Crystal  Space group  System  Theory  Result
YCuC  P4_2/mmc, #131  -  MS2  energy of formation -0.15 eV/atom
Ge24Se5  Imm2, #44  -  r2SCAN  bulk modulus 42 GPa
PtGeSe  P2_13, #198  -  r2SCAN+rVV10  energy of formation -0.60 eV/atom
CrRuB4  Pmma, #51  (001) face, no spin  r2SCAN  work function 4.59 eV